monoclinic Ag1 Al3 Cu12 [C2/m, #12] was studied in PBEsol (remark: doubtful: it relaxed to a cell whose proportions differ from the given one's by over 8%), where its electronic density of states near the Fermi level (within about 0.4 eV) equals 0.306 states/eV per atom and its Cu₃Al–Cu₃Ag mixing energy (Immm endmembers as reference) equals 4.359 meV per atom.

Within r²SCAN, a Cd-on-Al substitution (Cd_Al) (14-fold site) in tetragonal Al2 Ni4 Sc1 Ti1 [P4/mmm, #123] (on 1 of 8 sublattice sites) is found to have an electronic density of states near the Fermi level (within about 0.4 eV) of 0.642 states/eV per atom.

A neutral Zr vacancy (V_Zr) (site 2 of 3) in monoclinic C8 Mo1 Nb1 Zr6 [C2/m, #12] (48 atoms per supercell) was studied in HSE03, where its electronic density of states near the Fermi level (within about 0.4 eV) equals 0.248 states/eV per atom.

A Ta-on-Nb substitution (Ta_Nb) in monoclinic B3 Nb1 [C2/c, #15] (dopant: Ta, 25%) was studied in PBEsol, where its electronic density of states near the Fermi level (within about 0.4 eV) equals 0.236 states/eV per atom.

Within SOGGA11, an Y-on-Nb substitution (Y_Nb) in A15 Nb₃Au (on 1 of 24 sublattice sites) is found to have an electronic density of states near the Fermi level (within about 0.4 eV) of 1.102 states/eV per atom.

A Ti-on-Nb substitution (Ti_Nb) in tetragonal Mo3 Nb1 [P4/mmm, #123] (on 1 of 8 sublattice sites) was studied in HSE06, where its electronic density of states near the Fermi level (within about 0.4 eV) equals 0.429 states/eV per atom.

Within HISS, HfTa5C6 [C2/m] (remark: doubtful) is found to have an electronic density of states near the Fermi level (within about 0.4 eV) of 0.214 states/eV per atom.

Within HSE12s, monoclinic Al3 Ga5 N6 P2 [Cm, #8] is found to have an electronic density of states near the Fermi level (within about 0.4 eV) of 0.006 states/eV per atom.

Within HSE06, a neutral O interstitial in LaPdIn4Ga2 [P4/mmm] (32-atom cell) is found to have an electronic density of states near the Fermi level (within about 0.4 eV) of 0.243 states/eV per atom.

A Te-on-Se substitution (Te_Se) (next to 3 Ag and 1 In) in trigonal AgInSe₂ (AISe) [P3m1, #156] (on 1 of 18 sublattice sites) was studied in r²SCAN, where its electronic density of states near the Fermi level (within about 0.4 eV) equals 0.175 states/eV per atom.

orthorhombic Mo1 Ta1 W6 [Cmmm, #65] was studied in r2SCAN+rVV10, where its electronic density of states near the Fermi level (within about 0.4 eV) equals 0.374 states/eV per atom.

tetragonal Cu1 In4 Mn3 [I4/mmm, #139] was studied in BEEF-vdW (remark: not the ground state), where its electronic density of states near the Fermi level (within about 0.4 eV) equals 0.617 states/eV per atom, its spin polarization ratio near the Fermi energy equals -38.20 % and its largest atomic spin magnetic moment equals 3.369 μ_B.

Within SG4, Y2Rh3Au [R-3m] is found to have an electronic density of states near the Fermi level (within about 0.4 eV) of 0.817 states/eV per atom.

tetragonal Hf4 Ir1 Pd1 [P4/mcc, #124] was studied in TM, where its electronic density of states near the Fermi level (within about 0.4 eV) equals 1.110 states/eV per atom.

tetragonal Mo3 Nb2 Ta1 [P4/mmm, #123] was studied in HSE06, where its electronic density of states near the Fermi level (within about 0.4 eV) equals 0.629 states/eV per atom.

Co substituting for Ti (11-fold site) in Ti [P6/mmm] (1 in 36) was studied in r²SCAN, where its electronic density of states near the Fermi level (within about 0.4 eV) equals 1.069 states/eV per atom.

An Ir-on-Co substitution (Ir_Co) in L21 Co₂FeSi (on 1 of 16 sublattice sites) was studied in OFR2, where its electronic density of states near the Fermi level (within about 0.4 eV) equals 0.880 states/eV per atom, its spin polarization ratio near the Fermi energy equals -63.60 %, its total magnetic moment per cell equals 45.12 μ_B and its largest atomic spin magnetic moment equals 2.916 μ_B.

hexagonal Ga2 Ir3 Mg3 Zn1 [P6̄2m, #189] was studied in LDA, where its electronic density of states near the Fermi level (within about 0.4 eV) equals 0.297 states/eV per atom.

Within mBEEF, Mo2Si [P-31m] is found to have an electronic density of states near the Fermi level (within about 0.4 eV) of 0.463 states/eV per atom.

A neutral interstitial C atom (Cᵢ) in orthorhombic Ir1 Mg6 [Cmcm, #63] (42 atoms per supercell) was studied in mBEEF, where its electronic density of states near the Fermi level (within about 0.4 eV) equals 0.413 states/eV per atom.

A Sc-on-Ti substitution (Sc_Ti) in tetragonal Ge1 Nb1 Ti1 [P4/nmm, #129] (on 1 of 8 sublattice sites) was studied in r²SCAN, where its electronic density of states near the Fermi level (within about 0.4 eV) equals 0.661 states/eV per atom.

Within PBEsol, a neutral Se vacancy (V_Se) (next to 3 Ag, 2 As and 1 Sn) in triclinic Ag2 As1 Se4 Sn1 [P1, #1] (32 atoms per supercell) is found to have an electronic density of states near the Fermi level (within about 0.4 eV) of 0.282 states/eV per atom.

monoclinic ordered WGe₀.₅Si₁.₅ [P2₁/m, #11] was studied in r²SCAN, where its electronic density of states near the Fermi level (within about 0.4 eV) equals 0.121 states/eV per atom.

Sc substituting for Ta in alpha-Ta2C [P-3m1] (1 in 18) was studied in HSE06, where its electronic density of states near the Fermi level (within about 0.4 eV) equals 0.209 states/eV per atom.